[PET-OMat-S (machine-learned potential)] GaAl2B2N5 [R3m, #160] (remark: without LO-TO splitting): maximum zone-center phonon frequency (no LO-TO splitting) = 1156 cm⁻¹
[AM05] indium mercury bismuth arsenide InHgBi2As2 [Pm, #6]: atomic volume = 26 Å³/atom
[r2SCAN+D3(BJ)] Sr2CuZn intermetallic [R3m, #160], keeping the Ba2CuZn lattice: near-Fermi-level density of states (DOS, window half-width ≈ 0.2 eV) = 0.696 states/eV per atom, average Fermi velocity = 5.012 10⁵ m/s
[vdW-DF3-opt2] InB2N2P [P3m1, #156]: calculated band gap = 0.0 eV
[DFT-r2SCAN] In2BNAs2 [P3m1, #156]: crystal density = 5.873 g cm⁻³, average nearest-neighbor distance ⟨d_NN⟩ = 2.100 angstrom, lattice parameter a = 3.731 angstrom, c lattice constant = 9.481 angstrom, average first-shell bond length around the B site = 1.498 angstrom
[DFT-PBEsol] MnNbPt2 intermetallic [P4/mmm, #123]: formation enthalpy = -0.5 eV per atom
[MACE-MPA-0+D3(BJ) (machine-learned potential)] Sc2SiGeSe6 [R3]: lowest zone-center optical phonon frequency (negative if imaginary) = 69.15 cm⁻¹
[MACE-MPA-0 (machine-learned potential)] La10MgCd intermetallic [I4/mmm, #139]: Hill-averaged shear modulus G_H = 18.54 GPa, Young's modulus E in the Hill approximation = 45.51 GPa, elastic tensor component C11 = 48.89 GPa, elastic tensor component C12 = 11.61 GPa, elastic tensor component C13 = 22.40 GPa, elastic tensor component C33 = 39.53 GPa